Calculations on the hydrogen-hydrogen pair (H_{i}–H_{i}) in monoclinic hafnia (net spin 1 μB at charge -1 and 0 μB at charge -2, in a metastable form at charge -2) with DD-r2SCAN (remark: one charge is never the lowest (negative U); the pair isn't bound at some charges) yield an E(−2/−1) - E_VBM of 4.29 eV and an E_CBM - E(−2/−1) of 2.29 eV.
With HSE06, we obtain for lanthanum replacing silicon (La_{Si}) in zinc blende Ge0.5Si0.5 (remark: not converged with the cell's size; less sure for a partly filled d or f shell; a charge may not be stable; not checked against measurements) an E(0/+1) - E_VBM of 0.46 eV, an E_CBM - E(0/+1) of 0.63 eV, an E(−1/0) - E_VBM of 0.53 eV and an E_CBM - E(−1/0) of 0.56 eV.
With HSE06, we obtain for the germanium interstitial (Ge_{i}) in silicon (Si) (net spin 1 μB at charge +1 and 0 μB at charge 0, in a metastable form at charge +1) (remark: one charge is never the lowest (negative U)) an E(0/+1) - E_VBM of 0.29 eV and an E_CBM - E(0/+1) of 0.84 eV.
Calculations on W on Ga's site in ZnInGaO4 in R3m with G0W0 from r2SCAN + r2SCAN relaxation energies (remark: spin-orbit coupling matters here, and is left out; less sure for a partly filled d or f shell; an unsure finite-size correction; the host's gap may be too narrow; not converged with the cell's size; not checked against measurements) yield an E(+2/+3) - E_VBM of 2.46 eV.
With r2SCAN+rVV10 with HSE06 band edges, we obtain for the silicon interstitial (Si_{i}) in 3R-molybdenum disulphide (remark: a lower state may be missing) an E(0/+2) - E_VBM of 1.09 eV and an E_CBM - E(0/+2) of 0.34 eV.
Calculations on copper replacing yttrium (Cu_{Y}) in C-type yttria (in its lowest form at each charge) with DD-r2SCAN (remark: not checked against measurements) yield an E(−2/−1) - E_VBM of 4.57 eV, a linear pressure coefficient of ε(-1/-2) − E_VBM of 52 meV/GPa and a pressure derivative of the (-1/-2) level depth below the conduction-band minimum of -23 meV/GPa.
With r2SCAN, we obtain for the nitrogen-boron pair (N_{i}–B_{Al}) in aluminum nitride (AlN) (in its lowest form at each charge) (remark: the spin is unsure; not checked against measurements) an E(0/+1) - E_VBM of 1.12 eV, a linear pressure coefficient of ε(+1/0) − E_VBM of -7 meV/GPa and a pressure derivative of the (+1/0) level depth below the conduction-band minimum of 49 meV/GPa.
With HISS, we obtain for an oxygen-site vacancy (V_{O}) in zircon-type hafnium orthosilicate (net spin 0 μB at charge -2 and 1 μB at charge -3) (remark: the spin is unsure; this method missed its lab check) an E(−3/−2) - E_VBM of 7.54 eV and an E_CBM - E(−3/−2) of 0.67 eV.
Calculations on carbon replacing aluminum (C_{Al}) in CuAu-ordered Ga0.5Al0.5As (an ordered alloy) with r2SCAN with HSE06 band edges (remark: this method missed its lab check) yield an E(0/+1) - E_VBM of 1.23 eV, an E_CBM - E(0/+1) of 0.61 eV, an E(−1/0) - E_VBM of 1.49 eV and an E_CBM - E(−1/0) of 0.35 eV.
With HSE06, we obtain for N_O in amorphous In-Ga-Zn-O (In:Ga:Zn = 2:1:1) (mean over sites) (remark: a learned potential made the glass; not checked against measurements, and a related check on crystals missed) an E(−1/+1) - E_VBM of 1.58 eV.
With HSE06, we obtain for N on O's site in amorphous In-Zn oxide (In:Zn = 5:1) (at an O site originally bonded to In at 2.09 Å, In at 2.10 Å, In at 2.16 Å) (remark: a learned potential made the glass; not checked against measurements, and a related check on crystals missed; one site in one model; may include the glass's own relaxation) an E(−1/+1) - E_VBM of 1.74 eV.
Calculations on Zr on Be's site in wurtzite BeO in P63mc with r2SCAN with HSE06 band edges (remark: less sure for a partly filled d or f shell; a charge may not be stable; the host's gap may be too narrow) yield an E(−1/0) - E_VBM of 8.30 eV, an E_CBM - E(−1/0) of 1.26 eV, an E(−2/−1) - E_VBM of 8.50 eV and an E_CBM - E(−2/−1) of 1.06 eV.